First-principles data

We ran optB88-vdW//rev-vdW-DF2 on the loss of the acetylacetonate ligand from Al(N(CH3)2)(acac)* to give Al(N(CH3)2)* and acac* on Al/Co-terminated CoAl(110) (acac: acetylacetonate) (remark: this method puts whole depositions too far uphill) and found that its reaction energy with each species adsorbed separately is 0.89 eV.

When B2 RuSi is calculated with r2SCAN with spin–orbit coupling (remark: not checked against measurements), the ρλ at constant λ is 18.3 ×10⁻¹⁶ Ω m².